| Crystal | Symmetry | Case | Functional | Remark | Calculated energy band gap [eV] | lab value |
|---|---|---|---|---|---|---|
| Y2Pt4InAl | - | (10-10) slab, thickness ~8 Å, Co replacing the outermost Pt atoms | r2SCAN | - | 0.00 | - |
| HfPd2Au6 | - | (100) slab, ~12 Å thick, indexed on the ordered crystal's axes, outermost Au replaced by Ag | HSEsol | - | 0.00 | - |
| Ti3AgS6 | R-3 | (11-20) surface, 11.7 Å film | PBEsol | - | 0.00 | - |
| ScTiN | Pnma, No. 62 | - | r2SCAN+D3(BJ) | - | 0.00 | - |
| Mo2C | R-3m | (11-20) surface, 5.9 Å film | HISS | - | 0.00 | bulk Mo2C (hexagonal, L'3 type, P63/mmc): band gap = 0 eV (a metal, no gap) |
| LaZn2In(001) slab | Pmma, No. 51 | 23.0 Å slab | optB86b-vdW | - | 0.00 | - |
| NpAsS | P4/nmm, No. 129 | - | PBEsol+D3(BJ) | - | 0.00 | - |
| Fe2Co3Ge | P-3m1 | (10-10) surface, 3.4 Å film | HSE06 | - | 0.00 | - |
| NiSiSe | Pca21, No. 29 | - | GW (G0W0@r2SCAN) | doubtful | 0.71 | - |
| Mg2Cd2Se3Te | R3m | (11-20) surface, 4.3 Å film | HSE06 | - | 3.33 | - |
| InGa2P3 | C2, No. 5 | - | HLE17 | - | 1.57 | - |
| CdZn2P2 | C2/m, No. 12 | - | SOGGA | - | 0.00 | - |
| Co2Pt2Cu(010) slab | Imm2, No. 44 | 7.2 Å slab | HISS | - | 0.00 | - |
| WMo3Se4Te4 | Cm, No. 8 | free-standing 2D crystal, 1 monolayer | r2SCAN+D3(BJ) | - | 1.39 | - |
| LiBaGaP2 | C2/m | (110) surface, 7.6 Å film | HSE06 | - | 1.60 | - |
| Mn3Sn | - | (10-10) slab, thickness ~9 Å, Ge replacing the outermost Sn atoms | HSEsol | - | 0.00 | - |